First-principles data

HISS predicts that copper metavanadate (space group #2) (+1% uniaxial strain along [001]) (remark: doubtful) has a direction-averaged hole mass mh (harmonic mean) of 2.780 m₀.
MGGAC predicts that aluminum tetraoxycarbide (space group #36) (+2.25% shear strain between [010] and [100]) (remark: doubtful) has a direction-averaged hole mass mh (harmonic mean) of 6.678 m₀.
HSE03 gives C6H6AlIO2 (space group #2) (remark: doubtful) a direction-averaged hole mass mh (harmonic mean) of 3.874 m₀.
rVV10 predicts that C4H6N4O3Se2 (space group P-1) (at 3 GPa) has a direction-averaged hole mass mh (harmonic mean) of 3.508 m₀.
rev-vdW-DF2 predicts that arsenic dioxide (space group #12) (remark: doubtful) has a direction-averaged hole mass mh (harmonic mean) of 0.969 m₀.
LDA predicts that SeOCl2 (space group #29) (remark: doubtful) has a direction-averaged hole mass mh (harmonic mean) of 1.386 m₀.
LDA predicts that InB2N3 (space group #176) has a direction-averaged hole mass mh (harmonic mean) of 1.589 m₀.
vdW-DF2 predicts that ZnN6 (space group #5) (at 6 GPa) (remark: doubtful) has a direction-averaged hole mass mh (harmonic mean) of 1.500 m₀.
rVV10 predicts that NaLiTa2S4 (space group #164) has a direction-averaged hole mass mh (harmonic mean) of 0.633 m₀, a Voigt–Reuss–Hill shear modulus of 55.20 GPa, a modulus of elasticity (Hill average) of 135.8 GPa, a C11 of 184.9 GPa and a C12 of 49.84 GPa.
GLLB-SC gives monoclinic Ba2BiTaO6 (-1.5% uniaxial strain along [010]) (remark: doubtful) a direction-averaged hole mass mh (harmonic mean) of 0.464 m₀.
LDA gives MgCd5S5Se (space group P3m1) a direction-averaged hole mass mh (harmonic mean) of 0.338 m₀.
vdW-DF-cx gives Rb4F3Br (space group #47) (on the lattice of Cs4F3Br) (remark: doubtful) a direction-averaged hole mass mh (harmonic mean) of 1.998 m₀.
rVV10 predicts that C19H14F6N2 (space group #2) (at 1 GPa) (remark: doubtful) has a direction-averaged hole mass mh (harmonic mean) of 3.832 m₀.
r²SCAN predicts that ScBr2I (space group C2/m) (+1.2% biaxial strain in the (001) plane) has a direction-averaged hole mass mh (harmonic mean) of 0.862 m₀.
rVV10 predicts that C26H26S2 (space group #2) (at 3 GPa) (remark: doubtful: the cell isn't fully relaxed) has a direction-averaged hole mass mh (harmonic mean) of 1.225 m₀.
GGA-PBEsol predicts that InGa6P3As4 (space group R3m) has a direction-averaged hole mass mh (harmonic mean) of 0.127 m₀.
TASK gives Ga4Al3P4As3 (space group Imm2) a direction-averaged hole mass mh (harmonic mean) of 0.327 m₀.
r²SCAN gives In2GaBAs4 (space group #121) (remark: doubtful: the gap is so narrow that the bands may be inverted) a direction-averaged hole mass mh (harmonic mean) of 0.070 m₀.
GGA-PBEsol predicts that In2AlN3 (space group #156) (+1.5% uniaxial strain along [0001], other dimensions held) (remark: doubtful: the gap is so narrow that the bands may be inverted) has a direction-averaged hole mass mh (harmonic mean) of 0.170 m₀.
r2SCAN+rVV10+SOC gives lutetium oxybromide (space group #59) (remark: doubtful) a direction-averaged hole mass mh (harmonic mean) of 0.870 m₀.
r²SCAN predicts that Al4B3N6P (space group #160) has a direction-averaged hole mass mh (harmonic mean) of 0.368 m₀.
LDA gives Al2SeSCl2 (space group #6) (+2.4% uniaxial strain along [010]) (remark: doubtful) a direction-averaged hole mass mh (harmonic mean) of 1.369 m₀.
r2SCAN+D3(BJ) predicts that C8H12N4 (space group #2) (+1.2% uniaxial strain along [001]) (remark: doubtful) has a direction-averaged hole mass mh (harmonic mean) of 7.906 m₀.
HLE17 predicts that NaRhS2 (space group R-3m) has a direction-averaged hole mass mh (harmonic mean) of 1.687 m₀.
LDA predicts that CuAuAl2Te4 (space group I-4) (at 2 GPa) has a direction-averaged hole mass mh (harmonic mean) of 0.202 m₀.
mBJ gives ScB4Sb5 (space group #82) a direction-averaged hole mass mh (harmonic mean) of 0.482 m₀.
rev-vdW-DF2 predicts that CaBeP2Te3Se3 (space group P1) (remark: doubtful) has a direction-averaged hole mass mh (harmonic mean) of 0.538 m₀.
GGA-PBEsol predicts that BaPO3 (space group #225) has a direction-averaged hole mass mh (harmonic mean) of 0.818 m₀.
GGA-PBEsol gives Mg2SnTe4 (space group I-42m) a direction-averaged hole mass mh (harmonic mean) of 0.491 m₀, a Voigt–Reuss–Hill shear modulus of 9.21 GPa, a modulus of elasticity (Hill average) of 23.91 GPa, a C11 of 26.48 GPa and a C12 of 10.89 GPa.
r²SCAN gives orthorhombic barium disilicide (space group #62) (+3.6% biaxial strain in the (100) plane, other dimensions held) a direction-averaged hole mass mh (harmonic mean) of 0.577 m₀, a total energy per atom referenced to zero strain of 17.67 meV atom⁻¹ and an average in-plane normal stress (+ tensile, − compressive) of 2.521 GPa.
HSE06+D3(BJ) predicts that C2N2Se3 (space group #62) (at 1 GPa) (remark: doubtful) has a direction-averaged hole mass mh (harmonic mean) of 1.212 m₀.
mTASK predicts that CsBe4As3 (space group #123) has a direction-averaged hole mass mh (harmonic mean) of 0.337 m₀.